First-principles data

Formula & Case & Functional & Remark & Ta 4f7/2 CLS relative to the substrate component [eV] \\
\hline
clean, distorted cubic TaN(100) surface & surface Ta atom (bonded to 5 N, and to O of the adsorbate; 0.4 Å below the adsorbate-free surface's top heavy atom) beside intact adsorbed acetone, at a coverage of 0.65/nm² & RPBE ΔSCF on r²SCAN+rVV10 geometries & its lab check passed, but had no case like this; the thin slab distorts; the surface is metastable, as it has a lower form; the slab is probably too thin, so it may be 0.4 eV off & 0.11 \\